Pt₈Te (310) [I4/mmm]
functional: r²SCAN
remark: perhaps lowered by a distortion
surface energy γ: 1.01 J/m2

Ni₂Sn (213̄0) [P6₃/mmc], no spin
functional: r2SCAN+rVV10
surface energy γ: 1.61 J/m2

B2 CuZn (110)
functional: r2SCAN+rVV10
surface energy γ: 1.62 J/m2

La₂Sc₂O₅ (010) [Imma]
functional: r²SCAN
surface energy γ: 1.11 J/m2

SrPb3O4 [P-62c], (10-10) surface
functional: r²SCAN
remark: perhaps lowered by a distortion
surface energy γ: 0.69 J/m2

Ti₄Mo₂Si₅ (110) [Ibam]
functional: r²SCAN
surface energy γ: 2.15 J/m2

Hf₂TiN (0001) [P6₃/mmc]
functional: r2SCAN+rVV10
surface energy γ: 2.23 J/m2

Th2Ge [I4/mcm], (112) surface
functional: r2SCAN+rVV10
surface energy γ: 1.56 J/m2